First-principles data

r²SCAN+rVV10 predicts that a neutral Pd antisite on the Se site (PdSe) in 1T-palladium diselenide (27-atom simulation cell) has an average outward breathing displacement of the defect's nearest neighbours of -0.035 Å and a largest displacement magnitude among host-lattice atoms of 0.165 Å.

TASK predicts that a (110) film of WIr (about 8 Å thick, with Al for the outermost Ir) has a work function Φ of 3.88 eV.

PET-OMat-S (machine-learned potential) predicts that the (0 1 0) facet of Pb$_3$SnSSe$_3$ (Cm, No. 8) (10.6 Å slab) has a surface energy σ of 0.33 J/m2.

DFT-r2SCAN gives Pt$_8$NaNi$_{23}$ (P4/mmm, No. 123) a cell parameter a of 7.293 Å and a c of 7.265 Å.

r²SCAN+rVV10 predicts that Co2Pt3Ni (P-3m1) has a magnetic moment per atom of 0.95 μ_B/atom.

DFT (LDA) predicts that the (1 1 0) facet of MgTiZn$_2$ (Fm$\bar{3}$m, No. 225) (6.7 Å slab) has a work function Φ of 4.60 eV.

DFT-HSE06 predicts that a 2D form of In$_2$Ga$_4$Te$_5$Se has a calculated largest E$_g$ near the Fermi energy of 2.173 eV and a calculated highest occupied to lowest unoccupied eigenvalue gap of 2.173 eV.

SevenNet-l3i5 (machine-learned potential) gives ordered Zn$_{0.5}$Cd$_{0.5}$S (Pm, No. 6) a formation enthalpy of -0.72 eV per atom.

rev-vdW-DF2 predicts that Br incorporated on the Se sublattice (BrSe) in NbW$_3$S$_7$Se (P3m1, No. 156) (1 of 4 replaced) has a ΔE$_{sub}$ of -0.83 eV.

DFT-PBEsol gives the (10$\bar{1}$0) facet of Nb$_2$Co$_3$Al (P6$_3$/mmc, No. 194) (8.4 Å slab) a surface energy σ of 3.04 J/m2.

PBEsol+DMFT gives MoMnGaC (P6$_3$mc, No. 186) a max. long-lived d moment (PM state) of 1.717 μB and a max. instantaneous d moment of 2.491 μB.

HSEsol+SOC predicts that Ni$_2$AlSi$_2$Ge (P2$_1$, No. 4) has a calculated VBM–CBM gap of 0.00 eV.

DFT-HSE06 predicts that MgHgZnTe$_3$ (Cm, No. 8) has a calculated largest E$_g$ near the Fermi energy of 1.611 eV and a calculated highest occupied to lowest unoccupied eigenvalue gap of 1.611 eV.

DFT (LDA) gives the (1 1 0) facet of VPt$_3$Zn$_2$ (P4/mmm, No. 123) (7.8 Å slab) (remark: doubtful: it includes the strain energy of another functional's geometry) a surface energy σ of 2.78 J/m2.

DFT (LDA) gives HfMnIrRh (F$\bar{4}$3m, No. 216) a calculated VBM–CBM gap of 0.00 eV.

DFT-r2SCAN predicts that Ge incorporated on the Sn sublattice (GeSn) in AgGaSn$_2$ (P4/mmm, No. 123) (12.5% Ge substitution) (remark: doubtful) has a near-Fermi-level density of states (DOS, window half-width ≈ 0.4 eV) of 0.336 states/eV per atom.

DFT-r2SCAN predicts that SrSnZnSb2 (Cmc21) has a mean atomic volume of 29.9 Å^3/atom.

rev-vdW-DF2 predicts that Zr incorporated on the Ti sublattice (ZrTi) in ordered Hf$_{0.5}$Ti$_{0.5}$Ge$_2$ (C2/m, No. 12) (1 of 6 replaced) has a near-Fermi-level density of states (DOS, window half-width ≈ 0.4 eV) of 0.585 states/eV per atom.

DFT-r2SCAN gives the (110) surface of CaPtAs (Pmc21) (11.7 Å film) a mean NN distance of 2.566 Å, a geometric slab thickness excluding atomic radii of 10.57 Å and a shortest interatomic distance of 2.353 Å.

B1WC predicts that Mg$_2$Cd$_4$S$_3$Se$_3$ (P3m1, No. 156) has a calculated largest E$_g$ near the Fermi energy of 2.004 eV and a calculated highest occupied to lowest unoccupied eigenvalue gap of 2.004 eV.

DFT-PBEsol predicts that Mn5Fe7Co2Ge2 (Pm) has a formation enthalpy of -0.01 eV per atom.

DFT-PBEsol predicts that ScGeSb (P4/nmm, No. 129) has a mean atomic volume of 20.8 Å^3/atom.

PBEsol+DMFT predicts that Ca$_2$PdO$_4$ (Fd$\bar{3}$m, No. 227) has a max. long-lived d moment (PM state) of 1.190 μB, a max. instantaneous d moment of 1.652 μB and a quasiparticle mass renormalization of 2.055.

DFT-r2SCAN predicts that the neutral P vacancy (VP) (site 3 of 4) in TaNb$_5$As$_2$P$_4$ (P1, No. 1) (48-atom simulation cell) has an average outward breathing displacement of the defect's nearest neighbours of 0.042 Å and a largest displacement magnitude among host-lattice atoms of 0.087 Å.

DFT-HSE06 gives the (1 0 0) facet of β-potassium tetrahydroborate (7.0 Å slab) a calculated VBM–CBM gap of 6.23 eV.

r²SCAN+rVV10 gives VMo$_2$O$_8$ (P$\bar{3}$m1, No. 164) a mean atomic volume of 14.4 Å^3/atom.

DFT-PBEsol predicts that the (10$\bar{1}$1) facet of hexagonal gadox (P$\bar{3}$m1, No. 164) (5.9 Å slab) has a max. atomic spin moment m$_s$ of 6.841 μB.

DFT-PBEsol predicts that the neutral Ti vacancy (Vac$_\text{Ti}$) (site 1 of 2) in ZrTi$_2$VS$_8$ (P$\bar{1}$, No. 2) (36-atom cell, chemical potentials of the pure elements) has an E$_{form}$ of 5.54 eV.

DFT-HSE06 predicts that Ba3Fe2SnO9 (P4/mmm) has a near-Fermi-level density of states (DOS, window half-width ≈ 0.4 eV) of 0.074 states/eV per atom, a DOS spin polarization near E$_F$ of 91.89 % and a max. atomic spin moment m$_s$ of 3.712 μB.

DFT-PBEsol gives GdAgIn (P$\bar{6}$2m, No. 189) a near-Fermi-level density of states (DOS, window half-width ≈ 0.4 eV) of 1.062 states/eV per atom, a DOS spin polarization near E$_F$ of -50.32 % and a max. atomic spin moment m$_s$ of 6.808 μB.

DFT-r2SCAN predicts that Pd incorporated on the Co sublattice (PdCo) in Co$_2$FeAl (Fm$\bar{3}$m, No. 225) (1 of 16 replaced) has a near-Fermi-level density of states (DOS, window half-width ≈ 0.4 eV) of 0.238 states/eV per atom, a DOS spin polarization near E$_F$ of 42.34 %, a cell spin magnetic moment of 41 μB and a max. atomic spin moment m$_s$ of 2.957 μB.

DFT-HSE06 predicts that N substituting for O (next to 2 V) in K2CoV2O7 (P-421m) (1 in 14) has a calculated largest E$_g$ near the Fermi energy of 2.216 eV, a calculated highest occupied to lowest unoccupied eigenvalue gap of 0.032 eV, a cell spin magnetic moment of 7 μB and a max. atomic spin moment m$_s$ of 2.813 μB.